{"formula": "low-density amorphous InGaZnO4 (4.75 g/cm³)", "case": "O atom (bonded to 3 In and 1 Zn; 3.75 Å from the defect) at an O vacancy holding one H (charge +1; as H on metal; the missing O was bonded to 1 In, 1 Ga and 2 Zn; nearest metals Zn at 1.7 Å, Zn at 1.9 Å, Ga at 2.2 Å, In at 2.5 Å and Zn at 3.1 Å)", "xc": "DFT-r2SCAN", "remark": "not checked against measurements; a learned potential made the glass; without the cell's charged background, about 0.2 eV higher per unit of positive charge; with the core hole its sign may differ", "O 1s binding energy shift without final-state effects, relative to the O average in the defect-free film [eV]": 0.04, "initial-state ΔBE(O 1s) vs. the same atom without the defect [eV]": 0.05}